DFT results

(11-20)-oriented SrMgAg2In2 surface (P-3m1), 9.4 Å film by WC (remark: doubtful: it includes the strain energy of another functional's geometry) → surface energy σ 0.9 J/m^2
CuPS3 (P42/mnm), Sn replacing P, 1 in 8 by r²SCAN+SOC (remark: doubtful: it includes the strain energy of another functional's geometry) → substitution energy E_sub 0.1 eV
(11-20)-oriented MgHgS2 surface (R-3m), 7.9 Å film by DFT-LDA → electron affinity 4.3 eV
SrMgZn2F8 (Cmmm) by HSE → lattice constant a 6.738 Å, b-axis length 7.072 Å, unit-cell parameter c 6.664 Å, volumetric mass density 4.128 g/cm3, avg. NN distance rNN 2.060 Å, min. internuclear distance 1.981 Å
(101)-oriented TaNb2Mo3 surface (P4/mmm), 6.1 Å film by GGA-PBEsol → work function 3.8 eV
cubic Ti2C, As replacing Ti, 1 in 32 by r²SCAN+SOC → average DOS within approximately ±0.4 eV of the Fermi level 0.552 states/eV per atom
Fe4Si5Ge3 (C2) by r²SCAN (remark: doubtful) → electron band mass 7.69 mₑ
Mg8Al4Ta4SeN15 (P1) by r²SCAN (remark: doubtful) → largest on-site spin moment 0.301 μ_B